Simulation summary

| Formula | Space group | Theory | Remark | Mixing energy relative to Ag2Al2STe3 and Au2Al2STe3 in the P1 structure [meV atom⁻¹] |
|---|---|---|---|---|
| AgAu3Al4S2Te6 | P1 | vdW-DF-cx | doubtful: it includes the strain energy of another functional's geometry | 20.54 |